Calculations on migration of the Ta interstitial in zircon-type ZrSiO<sub>4</sub> (path: the lowest for long-range travel along one line, charge +2) with HSE06 (remark: the supercell may bias an open shell's anisotropy; not checked against measurements) yield a biaxial strain sensitivity of the activation energy for migration, (001) plane, tension positive of -125 meV/%, a minimum strain derivative of the migration barrier over orientations, uniaxial stress along [100] (tensile strain positive) of -63 meV/% and a maximum strain derivative of the migration barrier over orientations, uniaxial stress along [100] (tensile strain positive) of -56 meV/%.

With r²SCAN, we obtain for migration of the La interstitial in anatase titanium dioxide (I4<sub>1</sub>/amd, #141) (path: the lowest for long-range travel within one plane, charge +3) (remark: a rival form or path lies close; not checked against measurements) a biaxial strain sensitivity of the activation energy for migration, (001) plane, tension positive of -12 meV/%, a minimum strain derivative of the migration barrier over orientations, uniaxial stress along [100] (tensile strain positive) of -55 meV/% and a maximum strain derivative of the migration barrier over orientations, uniaxial stress along [100] (tensile strain positive) of 45 meV/%.